Crystal; System; Theory; Remark; q_IAO(Ga) in the ground state [e]
amorphous InGaZnO₄ with an amorphous SiO₂ overlayer; "Ga atom (bonded to 4 O at 1.82 to 1.95 Å; 3.2 Å from the defect's centre; 3.3 Å into the amorphous InGaZnO4 from the interface) at an O vacancy with 2 N in place of 2 O beside it (charge +2; 1.1 Å into the amorphous InGaZnO4 from the interface) in a stack"; HSE06; "one small model of the interface; includes a wider rearrangement of the stack; an unsure alignment"; 1.11